aqueous conversion of [Sr(C6H5O7)(H2O)5]⁻ (dodecahedral, singlet, ligand bound by 1 alcohol OH and 2 carboxyl O, protonated at coordinated alcohol O) to [Sr(C6H5O7)(H2O)5]⁻ (dodecahedral, singlet, ligand bound by 3 carboxyl O, protonated at alcohol O), ligand, in any protonation state: citrate by r2SCAN-D4/SMD//B3LYP-D4 with no outer waters (remark: not checked against measurements) -> standard Gibbs energy change at 25 °C 8.4 kJ/mol
aqueous conversion of [Fe(C2H6O2)(H2O)4]³⁺ (octahedral, sextet, ligand bound by 2 alcohol OH, protonated at coordinated alcohol O ×2) to [Fe(C2H6O2)(H2O)5]³⁺ (octahedral, sextet, ligand bound by 1 alcohol OH, protonated at alcohol O and coordinated alcohol O), balanced by liquid water; ligand, in any protonation state: ethylene glycol by ωB97M-V/SMD//B3LYP-D4 with no outer waters (remark: not checked against measurements) -> standard Gibbs energy change at 25 °C 0.8 kJ/mol
the aqueous conversion of [Ni(H3SiO4)(OH)(H2O)4] (octahedral, triplet, ligand bound by 1 O, protonated at O ×3) to [Ni(H3SiO4)(OH)(H2O)3] (square pyramidal, triplet, ligand bound by 1 O, protonated at O ×3), balanced by liquid water; ligand, in any protonation state: silicate by LC-ωPBE-D3(BJ)/SMD//B3LYP-D4 with no outer waters (remark: not checked against measurements) -> standard Gibbs energy change at 25 °C 14.4 kJ/mol
aqueous conversion of [RuOF3(OH)(H2O)] (distorted octahedral, singlet) to [RuOF3(OH)(H2O)] (octahedral, triplet) by LC-ωPBE-D3(BJ)/SMD//B3LYP-D4 with no outer waters (remark: not checked against measurements) -> standard Gibbs energy change at 25 °C 7.5 kJ/mol